When Pd5Zn4Al [P4/mmm] is calculated with BEEF-vdW, the electronic DOS in a window of about ±0.2 eV centered on the Fermi energy is 0.392 states/eV per atom.

When a (100)-oriented surface of Zr2WSi2 [P4/mbm] (6.7 Å film) is calculated with GGA-PBEsol, the electronic DOS in a window of about ±0.2 eV centered on the Fermi energy is 0.999 states/eV per atom.

When a (001) surface slab of LaAuIn (about 12 Å thick (on the ordered crystal's own axes), with Sr for the outermost La) is calculated with AM05, the electronic DOS in a window of about ±0.2 eV centered on the Fermi energy is 0.716 states/eV per atom.

When a (100)-oriented surface of ordered Ta0.5Nb2.5W [I4/mmm] (11.4 Å film) is calculated with r²SCAN+SOC, the electronic DOS in a window of about ±0.2 eV centered on the Fermi energy is 0.995 states/eV per atom.

When a (10-10)-oriented surface of Ca2Pd4InSn [P-3m1] (7.9 Å film) is calculated with rMS-RPBEl (remark: doubtful), the electronic DOS in a window of about ±0.2 eV centered on the Fermi energy is 0.477 states/eV per atom.

When quaternary Heusler CrFeCoGe is calculated with OFR2, the electronic DOS in a window of about ±0.2 eV centered on the Fermi energy is 0.613 states/eV per atom, the Fermi-surface average of v_F is 1.634 10⁵ m/s, the spin polarisation near the Fermi level is 95.96 % and the largest local magnetic moment (spin contribution) is 1.774 μB.

We ran HSE on Ca5Mg [P4/mmm] and found that its electronic DOS in a window of about ±0.2 eV centered on the Fermi energy is 0.854 states/eV per atom.

When a (110)-oriented surface of Zr5Fe4Co [P4/mmm] (8.9 Å film) is calculated with HSE, the electronic DOS in a window of about ±0.2 eV centered on the Fermi energy is 0.450 states/eV per atom, the spin polarisation near the Fermi level is -1.57 % and the largest local magnetic moment (spin contribution) is 2.743 μB.

We ran r²SCAN on the (001) surface of Ir2In5 [C2/c] (7.6 Å film) and found that its electronic DOS in a window of about ±0.2 eV centered on the Fermi energy is 0.425 states/eV per atom.

When a (11-20)-oriented surface of Mg4Pt2PdAg [R-3m] (11.2 Å film) is calculated with vdW-DF2, the electronic DOS in a window of about ±0.2 eV centered on the Fermi energy is 0.361 states/eV per atom.

When a (100) surface slab of Hf5In2 (about 13 Å thick ({211} on the underlying cubic axes), with Zr for the outermost Hf) is calculated with HSEsol+SOC, the electronic DOS in a window of about ±0.2 eV centered on the Fermi energy is 0.790 states/eV per atom.

We ran r²SCAN on a (100)-oriented surface of RuRh2Pt6 [C2/m] (8.2 Å film) and found that its electronic DOS in a window of about ±0.2 eV centered on the Fermi energy is 1.758 states/eV per atom.

We ran rev-vdW-DF2 on a (10-10)-oriented surface of Sr2Zn6Ga3 [P-62m] (20.0 Å film) and found that its electronic DOS in a window of about ±0.2 eV centered on the Fermi energy is 0.418 states/eV per atom.

We ran r²SCAN on γ-FeSi2 and found that its electronic DOS in a window of about ±0.2 eV centered on the Fermi energy is 0.838 states/eV per atom and its Fermi-surface average of v_F is 4.331 10⁵ m/s.

When a (101)-oriented surface of NaPoSe2 [I41/amd] (16.0 Å film) is calculated with EV93 (remark: doubtful), the electronic DOS in a window of about ±0.2 eV centered on the Fermi energy is 0.308 states/eV per atom.

When YSc2S3 [P-3m1] is calculated with HSE12s, the electronic DOS in a window of about ±0.2 eV centered on the Fermi energy is 0.433 states/eV per atom.

We ran WC on TiCo3 [I4/mmm] and found that its electronic DOS in a window of about ±0.2 eV centered on the Fermi energy is 1.269 states/eV per atom, its Fermi-surface average of v_F is 2.228 10⁵ m/s, its spin polarisation near the Fermi level is -60.44 % and its largest local magnetic moment (spin contribution) is 1.122 μB.

We ran r²SCAN on a (0001) film of RuIr2Co2 (about 10 Å thick (on the ordered crystal's own axes), with Rh for the outermost Ir) and found that its electronic DOS in a window of about ±0.2 eV centered on the Fermi energy is 1.016 states/eV per atom, its spin polarisation near the Fermi level is -26.16 % and its largest local magnetic moment (spin contribution) is 2.225 μB.

We ran DFT-LDA on a (010)-oriented surface of Sr2AgAl [P21/m] (9.3 Å film) and found that its electronic DOS in a window of about ±0.2 eV centered on the Fermi energy is 0.829 states/eV per atom.

We ran HSE12s on a (100)-oriented surface of Y2Rh2Zn [C2/c] (4.8 Å film) and found that its electronic DOS in a window of about ±0.2 eV centered on the Fermi energy is 0.563 states/eV per atom.

We ran r²SCAN+D3(BJ) on a 2D form of Lu2PbCl2 [R-3m] (3 layers) and found that its electronic DOS in a window of about ±0.2 eV centered on the Fermi energy is 0.117 states/eV per atom.

We ran MS-PBEl on a (110)-oriented surface of Ba3Ga4Si2 [C2/m] (16.2 Å film) and found that its electronic DOS in a window of about ±0.2 eV centered on the Fermi energy is 0.466 states/eV per atom.

When a (100) surface slab of CaPtAl (about 7 Å thick, with Sn for the outermost Al) is calculated with HSE, the electronic DOS in a window of about ±0.2 eV centered on the Fermi energy is 0.325 states/eV per atom.

We ran r²SCAN+SOC on the (10-10) surface of SrLa2 [P-3m1] (6.6 Å film) and found that its electronic DOS in a window of about ±0.2 eV centered on the Fermi energy is 1.501 states/eV per atom.